DFT results

Formula	Symmetry	Case	Method	Remark	Substitution energy [eV]
LiLa2AuO2Te2	P-4m2	S substituting for O (site 2 of 2), 1 in 8	HSE06 hybrid DFT	-	3.58
ordered Hf0.5Zr0.5As0.5P0.5	P-3m1	titanium substituting for hafnium, 1 of 8 replaced	HSE06 hybrid DFT	-	0.43
intermetallic YNi2Al3	P6/mmm	silicon substituting for aluminum (site 1 of 2), 1 of 18 replaced	r2SCAN meta-GGA	-	0.01
AgIBr2	C2/m	cadmium substituting for silver, 1 of 8 replaced	HSE06 hybrid DFT	-	-0.31
intermetallic RuIr3	P63/mmc	nickel substituting for iridium, 1 of 18 replaced	r2SCAN meta-GGA	-	0.17
TaIrSi	Pnma	V substituting for Ta, 1 in 8	r2SCAN meta-GGA	-	0.56
intermetallic Mg8Ag2In	Imm2	tin substituting for indium, 1 of 4 replaced	DFT (PBEsol)	-	-0.20
BaGa3Al4	P4/mmm	La substituting for Ba, 1 in 4	DFT-LDA	doubtful: it includes the strain energy of another functional's geometry	-0.09
RuIr6Ga	P4/mmm	Hg substituting for Ga, 1 in 4	PET-OMat-S (machine-learned potential)	-	2.41
chalcopyrite AgInSe2	I-42d	gallium substituting for indium, 1 of 10 replaced	optB86b-vdW	doubtful: it includes the strain energy of another functional's geometry	-0.15
gamma-MoC	P-6m2	lead substituting for molybdenum, 1 of 18 replaced	r2SCAN meta-GGA	-	7.26
argutite (GeO2)	-	tellurium substituting for oxygen, 1 of 32 replaced	MACE-MPA-0 (machine-learned potential)	-	8.40
intermetallic Sr3In7Ga4	P-1	mercury substituting for indium (5-fold site), 1 of 14 replaced	DFT (PBEsol)	-	-0.19
kesterite Cu2ZnSnSe4	-	ruthenium substituting for tin, 1 of 4 replaced	OFR2	doubtful: it includes the strain energy of another functional's geometry	1.54
FeCoPt2	Cmmm	Ni substituting for Fe, 1 in 8	r2SCAN meta-GGA	-	0.33
Ti2Si3 (titanium silicide)	Fmmm	zirconium substituting for titanium (11-fold site), 1 of 12 replaced	SevenNet-l3i5 (machine-learned potential)	-	-0.37
LaAuAs	P63/mmc	Si substituting for As, 1 in 8	mBEEF	doubtful: it includes the strain energy of another functional's geometry	0.37
PdNb2S6 (palladium niobium sulfide)	C2/m	titanium substituting for niobium, 1 of 6 replaced	r2SCAN meta-GGA	doubtful: it includes the strain energy of another functional's geometry	-0.07
intermetallic Mg2Hf2Pt3	R-3m	zirconium substituting for hafnium, 1 of 8 replaced	r2SCAN meta-GGA	-	0.07
intermetallic La3Cu3Bi4	I-43d	arsenic substituting for bismuth, 1 of 16 replaced	DFT (PBEsol)	-	-0.30
intermetallic SrHfPt	P4/nmm	scandium substituting for hafnium, 1 of 8 replaced	r2SCAN-L	doubtful: it includes the strain energy of another functional's geometry	-0.27
Ca2Ni4InSb3 (calcium nickel indium antimonide)	C222	strontium substituting for calcium, 1 of 6 replaced	SevenNet-l3i5 (machine-learned potential)	-	-0.10
Y6P3TeSe2	P-1	bromine substituting for selenium, 1 of 6 replaced	r2SCAN+SOC	doubtful: it includes the strain energy of another functional's geometry	1.20
intermetallic ScZr3Zn8	P3m1	hafnium substituting for zirconium (next to 12 Zn and 4 Zr), 1 of 9 replaced	r2SCAN meta-GGA	-	0.24
intermetallic MgZnSn	Cmc21	indium substituting for zinc, 1 of 8 replaced	GAM	doubtful: it includes the strain energy of another functional's geometry	0.24
Ga5AlNP5	Pm	Zn substituting for Ga (site 4 of 5), 1 in 10	DFT (PBEsol)	-	0.96
γ-Mg2SiO4	-	iridium substituting for silicon, 1 of 4 replaced	HSE06 hybrid DFT	doubtful: it includes the strain energy of another functional's geometry	9.79
Y3Zr2N4	P-3m1	Nb substituting for Zr, 1 in 8	MACE-MPA-0 (machine-learned potential)	-	1.52
Sr2SnO4	P42/ncm	Pt substituting for Sn, 1 in 4	r2SCAN meta-GGA	-	3.76
intermetallic ScHf3Al8	Cm	thallium substituting for aluminum (site 2 of 4), 1 of 24 replaced	SevenNet-0 (machine-learned potential)	-	1.84
YGaAl6N8 (yttrium gallium aluminum nitride)	P-42m	barium substituting for yttrium, 1 of 4 replaced	DFT-LDA	doubtful: it includes the strain energy of another functional's geometry	5.37
Hg2GeTe4	I-4	Ag substituting for Hg (site 2 of 2), 1 in 10	SevenNet-0 (machine-learned potential)	-	0.22